{"compound": "CuPt-ordered Ga2PAs", "system": "under uniaxial strain of +1% in the [11-20] direction", "method": "GGA-PBE", "lowest Γ-point phonon frequency excluding acoustic modes (imaginary reported as negative) [cm⁻¹]": 68.89}
{"compound": "CsSbP2O8", "space_group": "P-3, No. 147", "system": "under uniaxial strain of +1.6% in the [0001] direction", "method": "GGA-PBEsol", "lowest Γ-point phonon frequency excluding acoustic modes (imaginary reported as negative) [cm⁻¹]": 49.32, "direction-averaged optical dielectric constant": 2.801, "long-wavelength index of refraction (isotropic average)": 1.674, "signed birefringence (nε − nω)": 0.002}